Computed values

We ran rev-vdW-DF2 on r2SCAN+rVV10 geometries on the reaction B-O + CH3OH → B-OCH3 + H-O of one molecule with one B-O bond in borophosphosilicate glass with three B and two P to 14 Si (modelled as Si28B6P4O75) (at one 1.37 Å bond picked for a low transition state, with the attacked B bonded to 3 O, and the leaving O to 1 B and 1 Si at an angle of 125° to the bond) (remark: barely checked against measurements; the glass is a bond-switching model; probably about 0.2 eV too low, to judge by coupled cluster on molecules) and found that its energy of the activated complex relative to the free gas and the bare glass is 0.54 eV and its activation energy relative to the molecule's lowest-energy state next to the bond is 1.14 eV.

When the reaction Zn-O-H* + SiH(NMe2)3 → Zn-O-SiH(NMe2)2* + HNMe2 (next cycle's ligand exchange; following O-H* + ZnMe2 → O-ZnMe* + CH4 and then O-ZnMe* + H2O → O-Zn(OH)* + CH4; the grafted Zn is bonded to one O and one OH of the surface) on (101)-oriented alpha-cristobalite SiO2 with a silanol number of 4.9 OH/nm2 (all single silanols) (1.63 nm² surface cell) is calculated with rev-vdW-DF2//r2SCAN+rVV10 (remark: r2SCAN+rVV10 missed its lab check on barriers; a higher saddle may lie on the way; the barrier may be largely the molecule's release from another site; the reference surface relaxed to a lower form), the E_TS relative to the separated reactants is -0.59 eV.

When the reaction Si-CH3 + CH3OH → Si-OCH3 + CH4 of one molecule with one Si-CH3 bond in a-SiC:H (42 at.% H, Si40C44H60) (at a representative 1.89 Å Si–C bond, with the attacked Si coordinated by 4 C, and the leaving C by 3 H and 1 Si at 111°, 111° and 112° to that bond) is calculated with r2SCAN on r2SCAN+rVV10 geometries (remark: barely checked against measurements; the glass is a bond-switching model; probably about 0.2 eV too low, to judge by coupled cluster on molecules), the energy of the activated complex relative to the free gas and the bare glass is 3.06 eV and the activation energy relative to the molecule's lowest-energy state next to the bond is 2.17 eV.

We ran r2SCAN on r2SCAN+rVV10 geometries on the reaction W-O + H2 → W-H + H-O of one molecule with one W-O bond in WO3 glass (lowest identified by screening such bonds) (remark: barely checked against measurements; a learned potential made the glass; its cells are open ones, with large voids; probably about 0.2 eV too low, to judge by coupled cluster on molecules; the search is unsure in glasses with a metal; reducing the cations instead may be far more favourable; may be too high, as the bonds picked for it gave no value; the attacked bond doesn't fully break) and found that its energy of the activated complex relative to the free gas and the bare glass is 1.38 eV.

We ran rev-vdW-DF2 on r2SCAN+rVV10 geometries on the reaction B-N + CH3OH → B-OCH3 + H-N of one molecule with one B-N bond in amorphous SiBCN with 8% H (modelled as Si28B24N54C8H10) (at one 1.51 Å bond picked as typical, with the attacked B bonded to 2 N and 1 C, and the leaving N to 1 B and 2 Si at angles of 124° and 140° to the bond) (remark: barely checked against measurements; the glass is a bond-switching model; this glass's gap and easiest reactions may be those of defects; probably about 0.2 eV too low, to judge by coupled cluster on molecules; the attacked bond doesn't fully break) and found that its energy of the activated complex relative to the free gas and the bare glass is 2.16 eV and its activation energy relative to the molecule's lowest-energy state next to the bond is 2.74 eV.

We ran PBE0-D3(BJ) on r2SCAN+rVV10 geometries on the reaction Ge-Se + HBr → Ge-Br + H-Se of one molecule with one Ge-Se bond in GeSe2 glass (for one 2.44 Å Ge–Se bond selected for low product energy, attacked Ge coordinated by 2 Se, leaving Se by 2 Ge, Ge–Se–Ge angle 94°) (remark: barely checked against measurements; a learned potential made the glass; probably about 0.2 eV too low, to judge by coupled cluster on molecules; leaves out any barrier to the bond's final parting) and found that its energy of the activated complex relative to the free gas and the bare glass is 0.13 eV and its activation energy relative to the molecule's lowest-energy state next to the bond is 0.39 eV.

We ran RPBE//r2SCAN+rVV10 on the reaction SiH3(g) + H* → SiH4(g) (abstraction by a radical) at a surface Si atom that is rebonded to a step on H-covered Si(001)-2×1 with rebonded SB steps (4.73 nm² cell) (remark: r2SCAN+rVV10 missed its lab check on barriers; a barrierless path may exist) and found that its transition state energy with respect to the isolated reactants is 0.12 eV and its backward barrier from the adsorbed products is 0.48 eV.

When the etch step (*N)SiF3 + HCl(g) + NH3(g) → *NH + NH3(g) + SiClF3(g) (HCl breaking the last Si-N back bond, with NH3 as the proton's relay; once the site has reacted with 2 HF) on β-Si3N4(0001) with 6.0 NH2 and 6.0 NH per nm² (1.50 nm² cell) is calculated with r2SCAN+rVV10 (remark: this method missed its lab check on barriers; a higher saddle may lie on the way), the barrier height relative to the separated reactants is -0.47 eV and the backward barrier from the surface-bound products is 1.06 eV.

We ran rev-vdW-DF2 on r2SCAN+rVV10 geometries on the reaction Si-O + H2 → Si-H + H-O of one molecule with one Si-O bond in ZrSiO4 glass (at a typical Si–O–Si linkage of 120°, breaking bond 1.64 Å, target Si bonded to 4 O, leaving O to 2 Si) (remark: barely checked against measurements; a learned potential made the glass; other bonds change too; probably about 0.2 eV too low, to judge by coupled cluster on molecules; the search is unsure in glasses with a metal; the highest of 2 saddles) and found that its energy of the activated complex relative to the free gas and the bare glass is 2.33 eV and its activation energy relative to the molecule's lowest-energy state next to the bond is 2.22 eV.

When the reaction Ge-S + H2S → Ge-SH + H-S of one molecule with one Ge-S bond in GeS2 glass (single 2.14 Å bond picked for low TS energy, attacked Ge 3-fold coordinated by S, leaving S 2-fold coordinated by Ge, bond angle at that S 100°) is calculated with PBE0-D3(BJ) on r2SCAN+rVV10 geometries (remark: barely checked against measurements; a learned potential made the glass; probably about 0.2 eV too low, to judge by coupled cluster on molecules; the attacked bond doesn't fully break), the energy of the activated complex relative to the free gas and the bare glass is -0.31 eV and the activation energy relative to the molecule's lowest-energy state next to the bond is 0.91 eV.

When the reaction Si-C + H2S → Si-SH + H-C of one molecule with one Si-C bond in Si40O40N18C10H14 model of amorphous SiOCN with 11 at.% hydrogen (one representative bond, r = 1.86 Å, attacked atom Si (neighbors O ×2, N ×1, C ×1), leaving atom C (neighbors H ×2, Si ×2, angles to the bond 109°/110°/112°)) is calculated with r2SCAN+rVV10 (remark: barely checked against measurements; the glass is a bond-switching model; probably about 0.2 eV too low, to judge by coupled cluster on molecules), the energy of the activated complex relative to the free gas and the bare glass is 2.56 eV and the activation energy relative to the molecule's lowest-energy state next to the bond is 3.20 eV.

When the reaction Si-CH3 + H2S → Si-SH + CH4 of one molecule with one Si-CH3 bond in porous organosilicate glass (SiCOH) with two methyl groups to three Si (modelled as Si27C18O45H54) (at one 1.84 Å bond picked for a low transition state, with the attacked Si bonded to 3 O and 1 C, and the leaving C to 3 H and 1 Si at angles of 111°, 111° and 111° to the bond) is calculated with r2SCAN on r2SCAN+rVV10 geometries (remark: barely checked against measurements; the glass is a bond-switching model; probably about 0.2 eV too low, to judge by coupled cluster on molecules), the energy of the activated complex relative to the free gas and the bare glass is 2.30 eV and the activation energy relative to the molecule's lowest-energy state next to the bond is 2.51 eV.

When the reaction N-Ta(NtBu)(NEt2)2* + NH2 → N-Ta(NtBu)(NEt2)(NEtCHMe)* + NH3 (hydrogen abstraction by a radical; following N-H* + Ta(NtBu)(NEt2)3 → N-Ta(NtBu)(NEt2)2* + HNEt2; the grafted Ta is bonded to one N of the surface) on θ-TaN(0001) terminated by a full layer of NH at the sites of the next N layer (surface cell area 0.89 nm²) is calculated with r2SCAN+rVV10 (remark: not checked against measurements; a structure isn't fully relaxed; its electronic state is in doubt), the transition state energy with respect to the isolated reactants is -0.22 eV.

When the reaction Sn-O + NH3 → Sn-NH2 + H-O of one molecule with one Sn-O bond in ZnSnO3 glass (lowest identified by screening such bonds) is calculated with PBE0-D3(BJ) on r2SCAN+rVV10 geometries (remark: barely checked against measurements; a learned potential made the glass; probably about 0.2 eV too low, to judge by coupled cluster on molecules; the search is unsure in glasses with a metal; the attacked bond doesn't fully break; includes a lasting rearrangement of the glass; a higher saddle may lie on the way), the energy of the activated complex relative to the free gas and the bare glass is 1.06 eV.

We ran r2SCAN on r2SCAN+rVV10 geometries on the reaction Si-O + NH3 → Si-NH2 + H-O of one molecule with one Si-O bond in CaMgSi2O6 glass (single 1.7 Å bond picked for low TS energy, attacked Si 5-fold coordinated by O, leaving O 2-fold coordinated by Si, bond angle at that O 126°) (remark: barely checked against measurements; a learned potential made the glass; other bonds change too; probably about 0.2 eV too low, to judge by coupled cluster on molecules; the search is unsure in glasses with a metal) and found that its energy of the activated complex relative to the free gas and the bare glass is 1.36 eV.

We ran PBE0-D3(BJ) on r2SCAN+rVV10 geometries on the reaction Si-O + H2 → Si-H + H-O of one molecule with one Si-O bond in amorphous SiO_x (x = 1.75) in a supercell of composition Si40O70 (average of 3 typical bonds) (remark: barely checked against measurements; the glass is a bond-switching model; probably about 0.2 eV too low, to judge by coupled cluster on molecules) and found that its energy of the activated complex relative to the free gas and the bare glass is 2.70 eV and its activation energy relative to the molecule's lowest-energy state next to the bond is 2.67 eV.

When the reaction Al-O + H2O → Al-OH + H-O of one molecule with one Al-O bond in LaAlO3 glass (average of 3 typical bonds) is calculated with PBE0-D3(BJ) on r2SCAN+rVV10 geometries (remark: barely checked against measurements; a learned potential made the glass; probably about 0.2 eV too low, to judge by coupled cluster on molecules; the search is unsure in glasses with a metal; many such bonds gave no path; at some sites the attacked bond doesn't fully break), the energy of the activated complex relative to the free gas and the bare glass is 1.13 eV.

We ran PBE0-D3(BJ) on r2SCAN+rVV10 geometries on the reaction Ta-O + HCl → Ta-Cl + H-O of one molecule with one Ta-O bond in Ta2O5 glass (lowest identified by screening such bonds) (remark: barely checked against measurements; a learned potential made the glass; probably about 0.2 eV too low, to judge by coupled cluster on molecules; the search is unsure in glasses with a metal; the molecule may have easier ways to react; the attacked bond doesn't fully break; a higher saddle may lie on the way) and found that its energy of the activated complex relative to the free gas and the bare glass is 0.40 eV.